DFT results

| Crystal | Case | Functional | Total spin-up minus spin-down population of the Au atoms [electrons] | Total spin-up minus spin-down population of the O atoms [electrons] | Total spin-up minus spin-down population of the Zr atoms [electrons] |
|---|---|---|---|---|---|
| m-ZrO₂ | Au at the Zr position, charge +2, spin 1/2, about C1 symmetry | PBEsol on HSE06 geometries | 0.00 | 1.03 | -0.03 |